First-principles data

1. Mn$_2$Co$_4$AlGe (space group P4/mmm), +3% uniaxial strain along [001], other dimensions held: MVS density of states within about 0.2 eV of the Fermi energy 0.723 states/eV per atom, spin polarization near E$_F$ -34.03 %, maximum spin magnetic moment on a single atom 3.293 Bohr magnetons
2. BaPt$_3$Cu$_2$ (space group P6/mmm), -1.2% uniaxial strain along [0001]: hybrid DFT (HSE06) density of states within about 0.2 eV of the Fermi energy 0.218 states/eV per atom, E(ε) − E(0) 1.406 meV/atom, tension-positive uniaxial stress -2.182 GPa
3. Ti$_3$Mo$_2$C$_2$N$_3$ (space group R3m): DFT (LDA) density of states within about 0.2 eV of the Fermi energy 0.443 states/eV per atom
4. Hf$_2$MoGe$_2$ (space group P4/mbm): r2SCAN+SOC density of states within about 0.2 eV of the Fermi energy 0.255 states/eV per atom
5. TiPt$_3$Ag$_2$ (space group Cmmm): rev-vdW-DF2 density of states within about 0.2 eV of the Fermi energy 0.445 states/eV per atom
6. Ti$_2$Fe$_7$ (space group Fmmm): PBEsol+SOC density of states within about 0.2 eV of the Fermi energy 1.175 states/eV per atom, maximum spin magnetic moment on a single atom 1.841 Bohr magnetons, largest orbital moment magnitude on any atom 0.047 Bohr magnetons
7. Mg$_2$Pt$_3$Si (space group R$\bar{3}$m), on the lattice of Mg2Ni3Si: SCAN density of states within about 0.2 eV of the Fermi energy 0.257 states/eV per atom
8. CrHf$_2$NbN$_4$ (space group I$\bar{4}$m2): DFT-PBEsol density of states within about 0.2 eV of the Fermi energy 0.418 states/eV per atom, spin polarization near E$_F$ 22.27 %, maximum spin magnetic moment on a single atom 2.643 Bohr magnetons
9. SnWS2Se2 (space group P-3m1): rev-vdW-DF2+SOC density of states within about 0.2 eV of the Fermi energy 0.271 states/eV per atom
10. Ru$_2$V$_2$CN$_3$ (space group Cmmm), on the lattice of Ti2V2CN3: MVS density of states within about 0.2 eV of the Fermi energy 0.801 states/eV per atom
11. PdPt$_5$B$_2$ (space group Immm), on the lattice of PdNi5B2: hybrid DFT (HSE06) density of states within about 0.2 eV of the Fermi energy 0.294 states/eV per atom
12. Fe$_5$PtPd$_3$Ni (space group P4mm), -0.5% biaxial strain in the (100) plane: DFT-PBEsol density of states within about 0.2 eV of the Fermi energy 0.701 states/eV per atom, spin polarization near E$_F$ -55.00 %, maximum spin magnetic moment on a single atom 2.859 Bohr magnetons, E(ε) − E(0) 0.910 meV/atom, half-trace of the in-plane stress tensor (compression negative) -2.179 GPa
13. LuIrAl (space group P$\bar{6}$2m), -1.2% biaxial strain in the (0001) plane: HSE12s+SOC density of states within about 0.2 eV of the Fermi energy 0.572 states/eV per atom, E(ε) − E(0) 1.866 meV/atom, half-trace of the in-plane stress tensor (compression negative) -1.071 GPa
14. BaCuTiH$_6$ (space group F$\bar{4}$3m): DFT-PBEsol density of states within about 0.2 eV of the Fermi energy 0.852 states/eV per atom, spin polarization near E$_F$ 87.27 %, maximum spin magnetic moment on a single atom 0.700 Bohr magnetons
15. V2S3Se (space group P3m1), on the lattice of Cr2S3Se: vdW-DF2 density of states within about 0.2 eV of the Fermi energy 0.370 states/eV per atom, spin polarization near E$_F$ -51.05 %, maximum spin magnetic moment on a single atom 0.863 Bohr magnetons
16. ordered MnHgS$_{0.5}$Te$_{1.5}$ (space group R3m): DFT-PBEsol (remark: not the ground state) density of states within about 0.2 eV of the Fermi energy 0.212 states/eV per atom, spin polarization near E$_F$ -22.07 %, maximum spin magnetic moment on a single atom 4.179 Bohr magnetons